When orthorhombic Ni3Rb2S4 (Fmmm) is calculated with r2SCAN, the highest polar longitudinal frequency is 364 cm-1.
When monoclinic YLiO2 is calculated with r2SCAN, the highest polar longitudinal frequency is 713 cm-1.